First-principles data

With r²SCAN+rVV10, we obtain for a wurtzite ZnO (0001) slab model (space group P63mc, 7 cation layers, no substrate) (2×2 cell, with 2 × (OH⁻ added on the positive face and H⁺ added on the negative face), doped with 1 Ga for Zn and 1 N for O per 36 Å² cell, dopants in the middle layers) (remark: not checked against measurements) a mean change on doping in the bond vectors of cation layer 7 (counted from the polarization's positive face) of 0.01 Å.
Calculations on an unsupported 7-cation-layer slab model of the (0001) surface of α-Al2O3 (corundum, R-3c) (indexed on a 4.8 × 4.8 × 13.0 Å cell, 2×2 cell, bare, doped with 2 N for O and 1 O vacancy per 78 Å² cell, dopants in the outermost cation layer) with r²SCAN+rVV10 (remark: not checked against measurements) yield a mean change on doping in the bond vectors of cation layer 7 (counted from the face near the dopants) of 0.00 Å.